Calculations on Cs3AlGa2Bi3H3 (R3) with hybrid DFT (HSE06) yield an enthalpy of formation of -0.32 eV per atom.
Calculations on In2Se2S3 (C2/m, #12) with MS-PBEl (remark: doubtful: it includes the strain energy of another functional's geometry) yield an enthalpy of formation of -0.19 eV per atom.
Calculations on HfSnSSe3 (Pm, #6) with MS-B86bl (remark: doubtful: it includes the strain energy of another functional's geometry) yield an enthalpy of formation of -0.79 eV per atom.
Calculations on LaRhGa (P4/nmm) with WC (remark: doubtful: it includes the strain energy of another functional's geometry) yield an enthalpy of formation of -0.75 eV per atom.
With PET-OMAD-S+D3(BJ) (machine-learned potential), we obtain for ordered Mg0.5Hg0.5PbP2 (I-4, #82) an enthalpy of formation of 0.16 eV per atom.
With r2SCAN+SOC, we obtain for TaPtSi (Pnma) an enthalpy of formation of -0.74 eV per atom.
With rVV10, we obtain for a sheet of Hf3Se2 (I4/mmm, #139) (1 layer thick) an enthalpy of formation of -0.78 eV per atom.
With DFT (r2SCAN), we obtain for Ag2CuAu3I8 (C2, #5) an enthalpy of formation of -0.25 eV per atom.
Calculations on ordered SrSe0.75Te0.25 (Pmmm, #47) with DFT (r2SCAN) yield an enthalpy of formation of -2.27 eV per atom.
Calculations on Si4SOSe6 (Cm, #8) with MACE-MPA-0+D3(BJ) (machine-learned potential) yield an enthalpy of formation of -0.69 eV per atom.
With hybrid DFT (HSE06), we obtain for K2Na2HgAs2 (R-3m) an enthalpy of formation of -0.47 eV per atom.
Calculations on Cs4MgAsP (R3m, #160) with DFT (PBEsol) yield an enthalpy of formation of -0.37 eV per atom.
Calculations on Sc2PdAg (P4/mmm, #123) with PET-MAD-S 1.6 (machine-learned potential) yield an enthalpy of formation of -0.60 eV per atom.
Calculations on ordered Sn0.5Ge0.5S2 (I-4, #82) with PET-MAD-S 1.6+D3(BJ) (machine-learned potential) yield an enthalpy of formation of -0.50 eV per atom.
With MACE-MPA-0 (machine-learned potential), we obtain for BaGa2Ge2 (P-3m1, #164) an enthalpy of formation of -0.34 eV per atom.
Calculations on CrB-type NbB with DFT (r2SCAN) yield an enthalpy of formation of -0.85 eV per atom.